compound & system & functional & remark & result \\
\hline
monoclinic hafnium(IV) oxide & hydrogen–hydrogen complex (H$_\text{i}$–H$_\text{i}$), charge +1, spin 1/2, about C1 symmetry, nucleus: Hf with 7 O at 2.05 to 2.26 Å, 5.64 Å from the atom with the most spin & PBEsol on HSE06 geometries & hardly checked against measurements for such a metal; this charge is never the stable one; the orbital term is left out, and may be large; the isotropic part lacks core polarization & isotropic ¹⁷⁷Hf hyperfine coupling a 15.6 MHz; axial ¹⁷⁷Hf hyperfine coupling b (A∥ = a + 2b) -0.47 MHz \\
gaseous WBr2 & name: tungsten dibromide & ωB97M-V//ωB97X-D3(BJ) & not checked against measurements; a ground state's spin is unsure & adiabatic electron affinity 2.00 eV; anion vertical detachment energy 2.22 eV \\